| crystal | system | method | remark | result |
|---|---|---|---|---|
| layered hexagonal (held flat) AlN with In on 8.33% of the cation sites and La on 8.33% of the cation sites | stress-free, one quasi-random Al40In4La4N48 cell | r2SCAN+rVV10 | - | average volume per cation 22.10 Å^3; ratio of lattice constants c/a 1.307 |
| dmbd adsorbed on Al/Ru-terminated RuAl(110) | dmbd: 2,3-dimethylbutadiene | r2SCAN+rVV10//rev-vdW-DF2 | the same calculation in rev-vdW-DF2 missed its lab check on binding energies; the slab's lower magnetic state isn't used | harmonic Gibbs free energy of adsorption at 10 Pa and 200 °C -1.05 eV; harmonic Gibbs free energy of adsorption at 10 Pa and 300 °C -0.76 eV; harmonic Gibbs free energy of adsorption at 10 Pa and 400 °C -0.48 eV |
| Cl/Si(100)-(2×1) with Cl-Si-Si-Cl dimers | etch step Cl2(g) → Cl (on the site's neighbour Si and the site's own Sn) + Cl (on the site's own Sn), with the surface's Si-Sn (the named bond) parted (the first reaction of Cl2 near the Sn-Si back bond of (*Si)2SnCl2; once the site has reacted with 1 Cl2; Sn in place of the reacting Si atom), periodic slab with a lateral area of 1.18 nm² | r2SCAN+rVV10 | includes the strain of a crowded layer; its k-points omit Γ, so the gap may be too wide | calculated thin-slab energy gap before the reaction step, taking surface states into account 1.34 eV; calculated band gap of the thin slab at the transition state, including surface states 0.82 eV; calculated thin-slab band gap including surface states with the products adsorbed 1.61 eV |
| single-layer AgLaP2Se6 with the CuInP2S6 structure | downward dipole, relaxed starting from a polar structure | DFT-PBEsol | the same calculation in r2SCAN+rVV10 missed its lab check | height of the mobile cation above the layer's middle 0.805 Å |
| periclase (MgO) | Pt diffusing interstitially, path: the lowest for long-range travel, charge 0 | DFT-r2SCAN | not checked against measurements | migration energy barrier 0.91 eV; pressure derivative of the migration barrier, dE_m/dP 0.4 Å^3; lowest slope of migration energy vs. tensile biaxial strain in the (001) plane among hop orientations -40 meV/%; highest slope of migration energy vs. tensile biaxial strain in the (001) plane among hop orientations 64 meV/%; smallest signed change in migration barrier per unit tensile strain over all orientations, uniaxial stress along [110] -36 meV/%; maximum strain derivative of the migration barrier over orientations, uniaxial stress along [110] (tensile strain positive) 65 meV/% |
| wurtzite AlN | Sc substituting for Al paired with a vacant Al site (Sc(Al)–Va(Al)), charge 0, spin 3/2, about Cs symmetry, nucleus: Al with 4 N at 1.87 to 1.89 Å, 1.87 Å from the atom with the most spin, mean of 2 alike, the higher in isotropic coupling's size of 2 such | DFT-HSE06 | - | net unpaired spin inside the atomic Voronoi polyhedron -0.001 electrons; N_s↑ − N_s↓ in the atom's PAW sphere -0.003 electrons; p-orbital spin population in the atom's PAW sphere -0.005 electrons; d-orbital spin population in the atom's PAW sphere 0.004 electrons |
| rutile (TiO2) | Ir substituting for Ti (Ir(Ti)), M_tot = 3 μ_B at q = +2, M_tot = 2 μ_B at q = +1 | HISS | depends on the cell's size; such values missed their lab check | emission FWHM at 0 K for electron capture in charge state +2 0.58 eV |
| interstitial C near the SiO2/4H-SiC interfaces on both polar faces (model 3) | a-SiO2 on 4H-SiC(0001), Si face, interface 1, 4.9 Å into the SiO2, neighbours 1 O, 1 Si at q = +2, 1 O, 2 Si at q = -1 | TASK | one site in one model; includes a wider rearrangement of the stack; the defect moves or rebonds away from this site; not converged with the cell's size; its depth differs with its charge; the same calculation in HSE06 missed its lab check | effective correlation energy U (negative for negative-U behavior), charge state +1 -1.15 eV |
| hydroxylated monoclinic ZrO2(001), with 7.5 bridging OH per nm² | C atom (in C4H10Al; bonded to 3 H and C; one of 2 alike) of the adsorbed product of the step O-H* + AlEt3 → O-AlEt2* + C2H6, coverage 0.93 per nm² | HSE06 ΔSCF on r2SCAN+rVV10 geometries | its lab check passed, but had no case like this; the product may have lower forms | C 1s BE (vs. E_vac of the adsorbate-free surface, one-point calibration to experiment) 289.21 eV |
| tetragonal rutile SnO2 | Ir substituting for Sn (Ir(Sn)), M_tot = 1 μ_B at q = +2, M_tot = 2 μ_B at q = +1 | DFT-HSE06 | - | mass-weighted lattice relaxation ΔQ between the +2 and +1 charge states 1.46 amu^½ Å; maximum displacement of any atom between the q = +2 and q = +1 geometries 0.07 Å |
| clean β-Ga2O3(010) surface | band of the antisymmetric C-H stretch of CH3 bonded to N (the higher in wavenumber of 2 such; 2 modes per cell) at the reacting site after the step SiMe3(NMe2) → SiMe3* + NMe2*, lateral cell size 1.4 nm² | DFT-PBEsol | the product may have lower forms | average interatomic distance in the bonds that stretch 1.102 Å |
| H2 adsorbed on Mo(321) precovered with 6.3 I per nm² | 1.11 nm² cell | RPBE//rev-vdW-DF2 | a rough estimate, and no saddle | E_pen through the adlayer (relative to the gas phase) 0.68 eV |